Crystal; Symmetry; Theory; Remark; Energy of mixing ΔE_mix (reference states: K2CaPbO4 and Rb2CaPbO4, both in space group P2/m) [meV/atom]
Ca1 K1 O4 Pb1 Rb1; P2/m, #10; LDA; doubtful: it includes the strain energy of another functional's geometry; 18.72